With LDA on PBEsol geometries, we obtain for randomly distributed N interstitials in Al3Ru2 (I4/mmm, tetragonal) (6.0 per 100 lattice sites) an electronic density of states at the Fermi energy, N(E_F) of 0.16 states/(eV atom).
With r2SCAN on PBEsol geometries, we obtain for a random distribution of Pd on the Ni sublattice of NiAl (nickel monoaluminide) (Pm-3m, cubic) (6.1 per 100 lattice sites, or 12% of the Ni sites) an electronic density of states at the Fermi energy, N(E_F) of 0.37 states/(eV atom).